DFT results

With HSE06, we obtain for a niobium atom occupying a magnesium lattice site (Nb_Mg) in chalcopyrite magnesium silicon arsenide (I4̄2d, tetragonal) (1 of 16 replaced) a net spin magnetization integrated over the cell of 1 μB and a maximum spin magnetic moment on a single atom of 0.716 μB.

With PBEsol, we obtain for a silver atom occupying a zinc lattice site (Ag_Zn) in ecandrewsite (zinc metatitanate) (1 of 8 replaced) a net spin magnetization integrated over the cell of 1 μB and a maximum spin magnetic moment on a single atom of 0.415 μB.

Calculations on Co substituting for Si in C40 CrSi2 (P6222) (1 in 18) with LDA (remark: doubtful: the moment doesn't fit the electron count, so bands are partly filled on this k-mesh) yield a net spin magnetization integrated over the cell of 2.805 μB and a maximum spin magnetic moment on a single atom of 0.740 μB.

With r²SCAN, we obtain for Bi substituting for Te (site 2 of 3) in Mg3Cd2ZnTe6 (P-4m2) (1 in 24) (remark: doubtful) a net spin magnetization integrated over the cell of 1 μB and a maximum spin magnetic moment on a single atom of 0.325 μB.

Calculations on an iron atom occupying a tin lattice site (Fe_Sn) in SnS₂ (tin disulfide) (Fd3̄m, cubic) (6.25% Fe-doped) with r²SCAN+rVV10 yield a net spin magnetization integrated over the cell of 2 μB and a maximum spin magnetic moment on a single atom of 2.108 μB.

With r²SCAN+D3(BJ), we obtain for In substituting for Si in BaSr2MgSi2O8 (P-3m1) (1 in 6) a net spin magnetization integrated over the cell of 1 μB and a maximum spin magnetic moment on a single atom of 0.520 μB.

With OFR2, we obtain for a vanadium atom occupying an aluminum lattice site in 2H delafossite silver aluminate (1 of 8 replaced) a net spin magnetization integrated over the cell of 1.991 μB and a maximum spin magnetic moment on a single atom of 1.734 μB.

With HSE06, we obtain for Pd substituting for Rh in K4RhO5 (I4) (1 in 4) (remark: doubtful: two programs disagree under PBEsol) a net spin magnetization integrated over the cell of 11 μB.